r2SCAN+rVV10 predicts that one Pb atom on a free-standing GaS monolayer missing one S atom from its upper face (where it lands from above) has a QTAIM charge of Pb of 0.25 e, a Hirshfeld magnetic moment of Pb of 0.77 μ_B, a spin moment of the whole cell (N↑ − N↓) of 2 μ_B and a r_min(Pb–Ga) of 2.90 angstrom.